Simulation summary

Within r2SCAN+rVV10, monoclinic (P21/c) ZrO2 with Si on 12.5% of the cation sites, with the dopants filling adjacent cation planes in turn, normal to the polar phase's c axis (stress-free, Zr28Si4O64 cell) (remark: not checked against measurements; the monoclinic phase is strongly distorted) is found to have a shortest edge of the pseudocubic cell of 5.020 Å, a middle edge of the pseudocubic cell of 5.136 Å and a longest edge of the pseudocubic cell of 5.377 Å.